When cadmium(II) chloride (Pnnm) is calculated with HSE, the calculated energy gap is 4.09 eV. When CdCl2 (phase not stated) is measured, the band gap is 6.7 eV (35 K, approximate, onset of interband transition above exciton peak, reflectance).
When TlInCl4 (I-42m) is calculated with HSE, the calculated energy gap is 4.20 eV.
When CdGa2Se2S2 (Fmm2) is calculated with HSE06+D3, the calculated energy gap is 2.03 eV. In experiments on CdGa2Se2S2 (phase not stated), the band gap is 2.67 eV (300 K, direct, absorption).
When B2SeS (P3m1) is calculated with r²SCAN, the calculated energy gap is 2.50 eV.